First-principles data

When HoRu2SiC (Cmcm) is calculated with r²SCAN, the mean interband ε2 from 800 to 2500 nm is 30. We ran r²SCAN+rVV10 on orthorhombic Ca₂AuSb (Amm2) and found that its mean interband ε2 from 800 to 2500 nm is 8.0. We ran r²SCAN on tetragonal Ba₂AgAl₃Ge₄ (P4̄m2) and found that its mean interband ε2 from 800 to 2500 nm is 19. When hexagonal Ni₂HfSn (P6₃/mmc) is calculated with r²SCAN, the mean interband ε2 from 800 to 2500 nm is 24. When tetragonal Mn₂Co₂IrPtGa₂ (P4̄m2) is calculated with r²SCAN, the mean interband ε2 from 800 to 2500 nm is 18. We ran r²SCAN on trigonal ScPd₂In₂ (P3̄m1) and found that its mean interband ε2 from 800 to 2500 nm is 13. We ran r²SCAN on monoclinic MgIrSn₃ (C2/m) and found that its mean interband ε2 from 800 to 2500 nm is 40. We ran r²SCAN on Sc2Ni12P7 (P-6) and found that its mean interband ε2 from 800 to 2500 nm is 40. When monoclinic ScZr₂ (C2/m) is calculated with r²SCAN, the mean interband ε2 from 800 to 2500 nm is 42. We ran r²SCAN+rVV10 on trigonal CrTeSe (P3m1) and found that its mean interband ε2 from 800 to 2500 nm is 12. When tetragonal YCu₂GaAl (P4/nmm) is calculated with r²SCAN, the mean interband ε2 from 800 to 2500 nm is 29. When orthorhombic La₂Si₂I (Imma) is calculated with r²SCAN+rVV10, the mean interband ε2 from 800 to 2500 nm is 11. When hexagonal Sc₄C₂BiP (P6̄m2) is calculated with r²SCAN, the mean interband ε2 from 800 to 2500 nm is 13. We ran r²SCAN on monoclinic manganese aluminum germanide (Cm) and found that its mean interband ε2 from 800 to 2500 nm is 34. We ran r²SCAN on ScCoC (C2/m) and found that its mean interband ε2 from 800 to 2500 nm is 28. When Pd6AgGe (P4/mmm) is calculated with r²SCAN, the mean interband ε2 from 800 to 2500 nm is 45. We ran r²SCAN on orthorhombic LiCa₂Si₃ (Pnnm) and found that its mean interband ε2 from 800 to 2500 nm is 5.7. When orthorhombic Ba₂AuSi (Cmcm) is calculated with r²SCAN, the mean interband ε2 from 800 to 2500 nm is 18. When hexagonal MgZr₄InN₂ (P6̄m2) is calculated with r²SCAN, the mean interband ε2 from 800 to 2500 nm is 35. We ran r²SCAN on orthorhombic LaRu₂SbN (Cmcm) and found that its mean interband ε2 from 800 to 2500 nm is 27. When hexagonal Ca₃PtSn₃Bi₂ (P6̄2m) is calculated with r²SCAN+rVV10, the mean interband ε2 from 800 to 2500 nm is 27. We ran r²SCAN on ScFeBC (P4/nmm) and found that its mean interband ε2 from 800 to 2500 nm is 25. When tetragonal TbMnSi (P4/nmm) is calculated with r²SCAN, the mean interband ε2 from 800 to 2500 nm is 24. When monoclinic TaNi₂Te₂S (P2₁/m) is calculated with r²SCAN+rVV10, the mean interband ε2 from 800 to 2500 nm is 12.